DFT results

Formula & Symmetry & System & Theory & Remark & Result \\
\hline
C & Fd-3m, cubic & iron at a substitutional site (Fe$_{\mathrm{C}}$) & r²SCAN with HSE06 band edges & this method missed its lab check on levels & zero phonon line (hole capture at charge -1) 4.20 eV; relaxation energy (hole capture at charge -1) 0.25 eV; mean phonon energy (hole capture at charge -1) 88 meV; lower bound on the Huang Rhys factor (hole capture at charge -1) 2.9; classical barrier to nonradiative capture (hole capture at charge -1) 15.47 eV; emission width at 300 K (hole capture at charge -1) 0.36 eV \\
tetragonal BaTiO$_{3}$ & - & nickel incorporated on the barium sublattice (Ni$_{\mathrm{Ba}}$) & HSE06 & the perfect host is probably unstable at 0 K; this method missed its lab check on levels & zero phonon line (electron capture at charge +1) 2.08 eV; relaxation energy (electron capture at charge +1) 1.51 eV; mean phonon energy (electron capture at charge +1) 73 meV; lower bound on the Huang Rhys factor (electron capture at charge +1) 20.7; classical barrier to nonradiative capture (electron capture at charge +1) 0.05 eV \\
ferroelectric LiTaO$_{3}$ & - & germanium incorporated on the tantalum sublattice (Ge$_{\mathrm{Ta}}$) & r²SCAN with HSE06 band edges & a charge may not be stable; this method missed its lab check on levels & zero phonon line (electron capture at charge 0) 4.35 eV; relaxation energy (electron capture at charge 0) 1.09 eV; mean phonon energy (electron capture at charge 0) 60 meV; lower bound on the Huang Rhys factor (electron capture at charge 0) 18.1; classical barrier to nonradiative capture (electron capture at charge 0) 2.44 eV; emission width at 300 K (electron capture at charge 0) 0.66 eV \\
h-BN & P6$_{3}$/mmc, hexagonal & silver interstitial (Ag$_{\mathrm{i}}$) & DD-RSH-CAM & a lower state may be missing; a charge may not be stable; this method missed its lab check on levels & zero phonon line (hole capture at charge 0) 5.15 eV; relaxation energy (hole capture at charge 0) 0.86 eV; mean phonon energy (hole capture at charge 0) 93 meV; classical barrier to nonradiative capture (hole capture at charge 0) 5.37 eV; emission peak if radiative (hole capture at charge 0) 4.29 eV; emission width at 300 K (hole capture at charge 0) 0.68 eV \\